| crystal | symmetry | system | method | remark | result |
|---|---|---|---|---|---|
| Re5Ga | Cmmm | - | DFT (LDA) | - | near-Fermi-level density of states (DOS, window half-width ≈ 0.2 eV) 0.958 states/eV per atom |
| ZrSn6 | Fm-3m | - | DFT-r2SCAN | doubtful: the k-mesh, or the interpolation on it, may be too coarse | near-Fermi-level density of states (DOS, window half-width ≈ 0.2 eV) 0.655 states/eV per atom |
| LaRu3B2 | P6/mmm | - | DFT-r2SCAN | - | near-Fermi-level density of states (DOS, window half-width ≈ 0.2 eV) 0.641 states/eV per atom; orientationally averaged unscreened plasma frequency 4.569 eV; intraband plasma frequency ω_p (E ∥ ab) 4.227 eV; ω_p ∥ c 5.186 eV; ⟨ρλ⟩ (orientational average) 10.57 10⁻¹⁶ Ω m²; product of resistivity and electron mean free path in the ab plane 11.70 10⁻¹⁶ Ω m² |
| W4CuAl3 | P3m1 | - | MN12-L | - | near-Fermi-level density of states (DOS, window half-width ≈ 0.2 eV) 0.540 states/eV per atom |
| VRh2Cu | Ama2 | - | vdW-DF-cx | - | near-Fermi-level density of states (DOS, window half-width ≈ 0.2 eV) 0.538 states/eV per atom |
| GaSiSb | P-3m1 | on the lattice of GaGeSb | MS1 | - | near-Fermi-level density of states (DOS, window half-width ≈ 0.2 eV) 0.030 states/eV per atom |
| SrPtGa | P-6m2 | - | DFT-r2SCAN | - | near-Fermi-level density of states (DOS, window half-width ≈ 0.2 eV) 0.560 states/eV per atom; average Fermi velocity 5.751 10⁵ m/s; orientationally averaged unscreened plasma frequency 5.490 eV; intraband plasma frequency ω_p (E ∥ ab) 6.150 eV; ω_p ∥ c 3.846 eV; ⟨ρλ⟩ (orientational average) 12.47 10⁻¹⁶ Ω m² |
| ScHfN2 | P4/mmm | - | DFT-HSE06 | - | near-Fermi-level density of states (DOS, window half-width ≈ 0.2 eV) 0.174 states/eV per atom; average Fermi velocity 11.02 10⁵ m/s |
| Ti2RuZn | P4/mmm | - | DFT-HSE06 | - | near-Fermi-level density of states (DOS, window half-width ≈ 0.2 eV) 0.242 states/eV per atom; average Fermi velocity 3.794 10⁵ m/s |
| Cu2SnS3 (dicopper tin trisulfide) | Imm2 | under biaxial strain of -1% in the (001) plane | DFT-r2SCAN | - | near-Fermi-level density of states (DOS, window half-width ≈ 0.2 eV) 0.038 states/eV per atom; strain energy E_s 1.050 meV atom⁻¹; average in-plane stress (tensile positive) -0.852 GPa |
| kotulskite (palladium monotelluride) | P63/mmc | - | DFT-r2SCAN | - | near-Fermi-level density of states (DOS, window half-width ≈ 0.2 eV) 0.515 states/eV per atom; average Fermi velocity 5.793 10⁵ m/s; orientationally averaged unscreened plasma frequency 5.578 eV; intraband plasma frequency ω_p (E ∥ ab) 5.047 eV; ω_p ∥ c 6.512 eV; ⟨ρλ⟩ (orientational average) 10.50 10⁻¹⁶ Ω m² |
| NbZr2C | Cmcm | - | mBEEF | - | near-Fermi-level density of states (DOS, window half-width ≈ 0.2 eV) 0.787 states/eV per atom |